Computed values

crystal & space group & system & functional & remark & result \\
\hline
HfZrO4 & Pc & vacancy of O next to a vacancy of O, polar orthorhombic phase, Hf and Zr in alternate (001) planes, charge -1, spin 1/2, on the O site with 2 Hf and 2 Zr at a mean 2.19 Å and the O site with 2 Hf and 2 Zr at a mean 2.19 Å, about C1 symmetry, nucleus: Zr with 6 O at 2.07 to 2.24 Å, 3.4 Å from the atom with the most spin & PBEsol on HSE06 geometries & hardly checked against measurements for such a metal; this charge is never the stable one; much of the isotropic part may be the PAW potential's error; the isotropic part is numerically unsure by about 3 MHz; the orbital term is left out, and may be large; the isotropic part lacks core polarization & isotropic ⁹¹Zr hyperfine coupling a 10.1 MHz \\
reaction MoF5* + BH2* → MoF4* + BH2F* on Mo(110) precovered with 23.2 B per nm² & - & A = 1.12 nm² & harmonic transition-state theory on optB88-vdW//rev-vdW-DF2 & the same calculation in rev-vdW-DF2 missed its lab check on clean surfaces' barriers; a ligand has nearly left the adsorbed molecule; an adsorbed state may be short-lived; the barrier may be too low, as DFT didn't follow the whole path; only an estimate, as no saddle converged; further bonds break past the saddle & log10 of the forward rate constant in s⁻¹ (200 °C, per site at unit coverages) 3.9; log10 of the forward rate constant in s⁻¹ (300 °C, per site at unit coverages) 5.3; log10 of the forward rate constant in s⁻¹ (400 °C, per site at unit coverages) 6.3 \\